First-principles data

HSE06 gives Si hopping along Si⁰-Si²⁺-O at a Si(001)/SiO2 interface, model A (entry 7: Si-Si 2.40 Å, Si-O-Si 136°) a formation energy referenced to the atom in crystalline Si of 3.24 eV, a reaction energy of the hop of -0.330 eV and an activation energy for migration of 0.83 eV.